Ti4Pt7Ge6 (Im-3m) (at 2.5 GPa) was studied in DFT (r2SCAN), where its DOS within ~0.4 eV of EF equals 0.564 states/eV per atom, its electron spin polarization in an energy window around EF equals 47.06 % and its maximum site-projected spin moment equals 1.067 Bohr magnetons.